At the r2SCAN level, ScCo$_{3}$GeC [P6/mmm, No. 191] shows a DOS at E$_{F}$ of 0.25 per eV per atom. According to r2SCAN+rVV10, Ge$_{5}$As$_{2}$Te$_{8}$ [P$\bar{3}$m1, No. 164] has a DOS at E$_{F}$ of 0.004 per eV per atom.